r2SCAN+rVV10 run on bilayer NbSe2Br2 finished: interfacial normal stiffness = 42.3 GPa/nm, in-plane interlayer spring constant per unit area (k∥) = 11.7 GPa/nm, interlayer gap d_gap (nucleus to nucleus) = 2.332 angstrom
r2SCAN+rVV10 run on hexagonal NbN (10-11) on top of Cs2S3 (010) (remark: this method failed a lab check: work of separation) finished: ideal work of separation = 1.66 J/m^2
r2SCAN+rVV10 with HSE06 band edges run on MgCl2 (0001)/cubic ZnS (110) interface finished: ΔEv (film relative to the substrate) = -2.19 eV, ΔEc (film relative to the substrate) = 1.41 eV
r2SCAN+rVV10 with HSE06 band edges run on Fe(110) on ZrO2(001) (tetragonal zirconia structure) finished: n-type SBH = 1.24 eV